Computed values

cubic SnGaNi [F-43m] was studied in r2SCAN, where its near-Fermi-level density of states (DOS, window half-width ≈ 0.2 eV) equals 0.320 states/eV per atom, its mean Fermi speed equals 10.21 10⁵ m/s, its arithmetic mean of the Voigt and Reuss shear moduli equals 44.57 GPa, its Young's modulus (Voigt–Reuss–Hill average) equals 117.4 GPa, its c11 equals 164.9 GPa and its c12 equals 77.72 GPa.

Within PBEsol+SOC, orthorhombic MnPd5 [Cmmm] is found to have a near-Fermi-level density of states (DOS, window half-width ≈ 0.2 eV) of 1.151 states/eV per atom, a highest spin moment of any atom of 3.891 Bohr magnetons and a maximum absolute site-resolved orbital moment m_orb of 0.013 Bohr magnetons.

tetragonal MoTa5 [P4/mmm] was studied in HSE12+SOC, where its near-Fermi-level density of states (DOS, window half-width ≈ 0.2 eV) equals 0.866 states/eV per atom.

Within revTPSS, La2Au2SbP [P3m1] is found to have a near-Fermi-level density of states (DOS, window half-width ≈ 0.2 eV) of 0.429 states/eV per atom.

tetragonal AgCuZr4 [P4/mmm] (on the lattice of Zr4AuAg) was studied in PBEsol, where its near-Fermi-level density of states (DOS, window half-width ≈ 0.2 eV) equals 0.713 states/eV per atom, its Drude plasma energy ħω_p averaged over directions equals 3.163 eV, its intraband plasma frequency ω_p (E ∥ ab) equals 3.272 eV, its free-carrier plasma energy in the c direction equals 2.935 eV, its bulk resistivity × MFP, directional mean equals 18.53 10⁻¹⁶ Ω m² and its ρλ figure of merit for basal-plane transport equals 16.23 10⁻¹⁶ Ω m².

Within PBEsol, orthorhombic CuNiRuTa [Pmmm] is found to have a near-Fermi-level density of states (DOS, window half-width ≈ 0.2 eV) of 0.237 states/eV per atom, a mean Fermi speed of 3.674 10⁵ m/s, an arithmetic mean of the Voigt and Reuss shear moduli of 111.4 GPa, a Young's modulus (Voigt–Reuss–Hill average) of 290.3 GPa, a Poisson's ratio (Voigt–Reuss–Hill average) of 0.303 and a longitudinal sound speed in the polycrystalline material of 5.530 km/s.

Within MS2, tetragonal PtSrGe3 [I4mm] is found to have a near-Fermi-level density of states (DOS, window half-width ≈ 0.2 eV) of 0.327 states/eV per atom.

Within r²SCAN+SOC, cubic NbZr [Pm-3m] is found to have a near-Fermi-level density of states (DOS, window half-width ≈ 0.2 eV) of 1.888 states/eV per atom.

orthorhombic MoTi2Si [Ama2] was studied in r²SCAN+SOC, where its near-Fermi-level density of states (DOS, window half-width ≈ 0.2 eV) equals 1.115 states/eV per atom.

L10 VIr [P4/mmm] was studied in r2SCAN, where its near-Fermi-level density of states (DOS, window half-width ≈ 0.2 eV) equals 1.035 states/eV per atom and its mean Fermi speed equals 4.553 10⁵ m/s.

Within LDA, monoclinic VCsSe2 [C2/c] is found to have a near-Fermi-level density of states (DOS, window half-width ≈ 0.2 eV) of 0.674 states/eV per atom, a spin polarization near E_F of -45.81 % and a highest spin moment of any atom of 0.746 Bohr magnetons.

BaY3Pd [Pm-3m] was studied in SCAN+rVV10, where its near-Fermi-level density of states (DOS, window half-width ≈ 0.2 eV) equals 1.324 states/eV per atom.

Within PBEsol+SOC, SrCaPt3Zn [R3m] is found to have a near-Fermi-level density of states (DOS, window half-width ≈ 0.2 eV) of 0.296 states/eV per atom.

Within GAM, orthorhombic TiZr2TaN4 [Pmm2] is found to have a near-Fermi-level density of states (DOS, window half-width ≈ 0.2 eV) of 0.392 states/eV per atom.

Within WC, SrNi2Ga3 [P6/mmm] is found to have a near-Fermi-level density of states (DOS, window half-width ≈ 0.2 eV) of 0.708 states/eV per atom.

monoclinic PtVGe [P21/m] (+4.5% biaxial strain in the (100) plane) was studied in HSE06, where its near-Fermi-level density of states (DOS, window half-width ≈ 0.2 eV) equals 0.396 states/eV per atom, its ΔE vs. the undeformed cell equals 44.88 meV/atom and its mean in-plane stress σ_∥ (positive = tensile) equals 9.733 GPa.

Within LDA, cubic TaHf3O [Pm-3m] (+4.5% uniaxial strain along [110]) is found to have a near-Fermi-level density of states (DOS, window half-width ≈ 0.2 eV) of 0.654 states/eV per atom, a ΔE vs. the undeformed cell of 20.82 meV/atom and a uniaxial normal stress (compression negative) of 8.386 GPa.

Ta2ZrCN2 [P3m1] was studied in BLYP, where its near-Fermi-level density of states (DOS, window half-width ≈ 0.2 eV) equals 0.407 states/eV per atom.

monoclinic GaInSb2 [P2/m] was studied in mBEEF, where its near-Fermi-level density of states (DOS, window half-width ≈ 0.2 eV) equals 0.509 states/eV per atom and its mean Fermi speed equals 8.622 10⁵ m/s.

tetragonal Cr3V2 [I4/mmm] (-0.5% biaxial strain in the (110) plane) was studied in PBEsol, where its near-Fermi-level density of states (DOS, window half-width ≈ 0.2 eV) equals 0.632 states/eV per atom, its ΔE vs. the undeformed cell equals 0.701 meV/atom and its mean in-plane stress σ_∥ (positive = tensile) equals -1.845 GPa.

rhombohedral In3Ga2P3Bi2 [R3m] was studied in PBEsol, where its near-Fermi-level density of states (DOS, window half-width ≈ 0.2 eV) equals 0.213 states/eV per atom.

tetragonal LaMgGe2 [P4/mmm] (on the lattice of MgLaSn2) was studied in optPBE-vdW, where its near-Fermi-level density of states (DOS, window half-width ≈ 0.2 eV) equals 0.600 states/eV per atom and its mean Fermi speed equals 6.374 10⁵ m/s.

tetragonal CuRh [P4mm] was studied in LDA, where its near-Fermi-level density of states (DOS, window half-width ≈ 0.2 eV) equals 1.212 states/eV per atom.

Within r2SCAN, cubic CrMoV2 [F-43m] (+3% biaxial strain in the (001) plane) is found to have a near-Fermi-level density of states (DOS, window half-width ≈ 0.2 eV) of 0.907 states/eV per atom, a mean Fermi speed of 4.682 10⁵ m/s, a ΔE vs. the undeformed cell of 27.64 meV/atom and a mean in-plane stress σ_∥ (positive = tensile) of 11.00 GPa.